Calculated properties

* amorphous Si3N4 terminated with 4.3 F atoms and 4.3 NH groups per nm², etch step (*N)2(*NH)SiF + HF(g) → (*N)2SiF2···*NH2 (HF adding across the Si-N back bond (to *NH)), initial Si coordination: F 1.59, N 1.69, N 1.80, N 1.84 Å, cell area 1.16 nm²: transition-state theory on rev-vdW-DF2//r2SCAN+rVV10 (remark: r2SCAN+rVV10 missed its lab check on barriers; its edge-sharing tetrahedra may be unusually reactive; one patch of a glass that a learned potential made; one site of one small amorphous model; the surface is metastable, as it has a lower form) log10 of the rate of crossing the barrier in s⁻¹ (from the gas at 1 Torr, per free site, 25 °C) -17.4, log10 of the rate of crossing the barrier in s⁻¹ (from the gas at 1 Torr, per free site, 250 °C) -8.9, log10 of the rate of crossing the barrier in s⁻¹ (from the gas at 1 Torr, per free site, 600 °C) -4.4, log10 of the rate constant of crossing the barrier in s⁻¹ (from the adsorbed state, 25 °C) -15.0, log10 of the rate constant of crossing the barrier in s⁻¹ (from the adsorbed state, 250 °C) -3.5, log10 of the rate constant of crossing the barrier in s⁻¹ (from the adsorbed state, 600 °C) 2.7
* amorphous In-Ga oxide (In:Ga = 1:5), O atom (bonded to 3 Ga; 3.27 Å from the defect) at interstitial H (charge +1; as a hydroxyl; nearest metals Ga at 2.4 Å, Ga at 2.5 Å, Ga at 2.7 Å, Ga at 2.7 Å and In at 3.5 Å): DFT-r2SCAN (remark: such values missed their lab check; a learned potential made the glass; includes a lasting rearrangement of the glass) quadrupole coupling C_Q of ¹⁷O 4.86 MHz, field-gradient asymmetry η 0.47
* Ru(CO)4 adsorbed on Ru(0001) precovered with 3.9 CO per nm², 1.02 nm² cell: optB88-vdW//rev-vdW-DF2 (remark: the same calculation in rev-vdW-DF2 missed its lab check on clean surfaces; a ligand is bound by another atom than usual; an adsorbed state may be short-lived; it may split as it lands) change in adsorption energy from the clean surface (positive if weaker) 0.06 eV
* the gas-phase protolysis Al(CH3)ClI + HI → AlClI2 + CH4: ωB97X-D3(BJ) reaction entropy at 298 K and 1 bar -29.4 J/(mol K), zero-point contribution to the reaction enthalpy 12.4 kJ/mol
* α-cristobalite SiO2(101) surface with 4.9 single silanol groups per nm², band of the Si-O stretch of OH bonded to Si (mixed with the bend of OH bonded to Si; motion of the slab's own bonds; the lower in wavenumber of 2 such; one mode per cell) at the reacting site before the step O-MoOCl3* + H → O-MoOCl2* + HCl (earlier: MoOCl4 binds at O-H and loses Cl as HCl), 1.6 nm² surface cell: DFT-PBEsol (remark: not checked against measurements; less sure, as it couples to atoms that were held) infrared intensity (per cell, field normal to the surface) 19 km/mol
* hydroxylated (-111) facet of m-HfO2 bearing 2.3 terminal and 2.3 bridging OH groups plus 2.3 adsorbed H2O per nm², C atom (bonded to 3 H and C; one of 4 alike) of intact adsorbed Hf(NEtMe)4, surface coverage 0.76 nm⁻²: r2SCAN+rVV10 (remark: at best metastable, as a reacted form is lower; a bond of the surface opens) bond length C-H 1.09 Å, bond length C-C 1.53 Å, height above the adsorbate-free surface's top heavy atom 4.6 Å
* zinc-blende GaAs (F-43m), Ta on Ga's site, charge +1, 1 unpaired electron, no free-carrier scattering, 1e20 defects/cm³: HSE06 (partly with r2SCAN force constants) + T-matrix and Boltzmann transport (remark: the same calculation in r2SCAN missed its lab check on dopants that give free carriers; leaves out scattering by the defect's spin or reorientation; from a small supercell, whose images affect the defect strongly; rough, as its distortion may be an artifact of one k-point; the force constants are rough) lattice thermal conductivity at 300 K (with only the defect's mass change) 28.8 W/(m K)
* individual Pt adatom on W(110) at +3% (tensile) in-plane biaxial strain: transition-state theory on RPBE with r2SCAN+rVV10's prefactor (remark: not checked against measurements) rate per path of hopping in the easiest direction (25 °C) 1900 s⁻¹, rate per path of hopping in the easiest direction (100 °C) 96000 s⁻¹, rate per path of hopping in the easiest direction (250 °C) 8.6e+06 s⁻¹, rate per path of hopping in the easiest direction (400 °C) 1e+08 s⁻¹